Formula, Space group, Case, Method, Remark, Result, expt.
SiO2, I-42d, -, an optimally tuned hybrid, -, theoretical band gap 10.37 eV, "SiO2 (amorphous, fused silica): band gap = 8.9 eV"
TaCo2As3, "Cmcm, no. 63", -, r²SCAN+rVV10, -, volume 14.4 Å³/atom, -
MoBr2, P21/c, -, r²SCAN+U+rVV10, -, lead of the best altermagnetic order over the best other -25.5 meV per magnetic atom, -
FeScSe3, I41/amd, -, r²SCAN+rVV10, -, energy of formation -1.10 eV/atom, -
Zn2Mn3O8, "P4332, no. 212", -, r²SCAN+U, -, volume 10.5 Å³/atom, -
CuSiO3, "Pnma, no. 62", -, r²SCAN+U+rVV10, -, density 4.54 g/cm³; energy above competing phases 77 meV/atom, -
In3AsS3, "Cm, no. 8", -, r²SCAN+rVV10, -, theoretical least direct gap 1.36 eV, -
Sc2GaN3, "P63mc, no. 186", -, DFT-r2SCAN, -, net moment 0.00 μB/atom, -
TaB6, "P-3m1, no. 164", -, DFT-r2SCAN, -, energy of formation -0.19 eV/atom, -
Ga2IrO5, C2/m, -, DFT-r2SCAN, -, density 8.08 g/cm³; energy above competing phases 40 meV/atom; cohesive energy 5.00 eV/atom; states at Fermi level 0.18 per eV per atom, -
SrNiAlSi2, "P4/nmm, no. 129", -, DFT-r2SCAN, -, energy of formation -0.48 eV/atom, -
Fe2MoAl(331), "Fm-3m, no. 225", -, DFT-r2SCAN, -, surface energy 2.51 J/m2, -
Al2IrO6, P-31m, (11-20) surface, DFT-r2SCAN, -, surface energy 1.76 J/m2, -
La2Cu2O5, "P42/m, no. 84", -, r²SCAN+U, not an altermagnet, spin polarisation of a current along its best direction 0.00 %; largest altermagnetic splitting 0.00 eV; mean altermagnetic splitting 0.000 eV, -
Na2Bi3Sc2TiOs3O18, "P3, no. 143", -, DFT-HSE06, -, energy of formation -1.77 eV/atom, -
CaPt3O6, "Cmmm, no. 65", -, AFQMC on cohesion (with the RPA's size correction), -, cohesive energy by AFQMC 4.81 eV per atom; share of the cohesive energy that comes from correlation 57 %, -